r2SCAN run on Sr2RuNbO6 (I4/m), +1.5% biaxial strain in the (001) plane finished: density of states N(E) averaged over approximately EF ± 0.2 eV = 0.290 states/eV per atom, spin polarisation near the Fermi level = -99.84 %, max. atomic spin moment ms = 0.620 Bohr magnetons
PBEsol+D3(BJ) run on sodium carbonate (C2/m, monoclinic), under biaxial strain of +0.75% in the (001) plane finished: energy difference ΔE with respect to the unstrained lattice = 0.497 meV/atom, ⟨σ∥⟩ (tension positive) = 0.957 GPa
LDA run on nickel monosilicide (Pmmn, orthorhombic), ε_[100] = -2.25%, uniaxial finished: density of states N(E) averaged over approximately EF ± 0.2 eV = 0.259 states/eV per atom, avg. Fermi velocity vF = 5.929 10⁵ m/s, energy difference ΔE with respect to the unstrained lattice = 1.434 meV/atom, stress along the uniaxial loading direction (positive for tension) = -1.901 GPa
PBE run on N3NbTa2 (Pmc21, orthorhombic), under biaxial strain of +1% in the (100) plane finished: atomic volume = 12 Å³ per atom
PET-OMAD-S (machine-learned potential) run on C2Cd3Te2Zn3 (Cmm2, orthorhombic), under biaxial strain of +3.6% in the (001) plane finished: atomic volume = 20 Å³ per atom
PBE run on NdV4FeTl7 (Imm2) (remark: 4f levels left out) finished: calculated gap between occupied and unoccupied bands at the sampled k-points (may overestimate the band gap, reported as 0 below 0.1 eV) = 0.00 eV
r2SCAN run on Ag3CuIn8 (C222, orthorhombic), ε_[100] = -0.8%, uniaxial finished: density of states N(E) averaged over approximately EF ± 0.4 eV = 0.349 states/eV per atom, stress along the uniaxial loading direction (positive for tension) = -0.374 GPa
PBE run on Cs4S4Sn (P-43m, cubic), under uniaxial strain of +1.5% in the [110] direction, other dimensions fixed finished: calculated min. direct gap = 2.131 eV
PBEsol run on Ag3CuIn2Sn2 (Pm, monoclinic) (remark: doubtful: it includes the strain energy of another functional's geometry) finished: formation energy from the elements = 0.1 eV/atom
LDA run on Ge2Ni7Si2 (P3m1, trigonal) finished: density of states N(E) averaged over approximately EF ± 0.4 eV = 0.490 states/eV per atom
PBEsol run on MoO12W3 (P4/mmm, tetragonal) (remark: doubtful: the gap is so narrow that the bands may be inverted) finished: electron effective mass = 0.21 m₀
LDA run on Au2ClI (Amm2) (remark: without LO-TO splitting) finished: highest Γ-point phonon frequency = 187 cm^-1